Computed values

1. PdZrSrTe3 [#11], Fe substituting for Pd, 1-in-4 replacement: PET-OMat-S (machine-learned potential) energy of substitution 1.36 eV
2. cinnabar-type mercury selenide, Sn substituting for Se, 1-in-12 replacement: SevenNet-l3i5+D3(BJ) (machine-learned potential) energy of substitution 0.75 eV
3. tantalum diboride [#164], Lu substituting for Ta, 1-in-18 replacement: r²SCAN (remark: doubtful) energy of substitution -1.22 eV
4. TiS [P63/mmc], Mg substituting for Ti, 1 in 18: r²SCAN energy of substitution 0.93 eV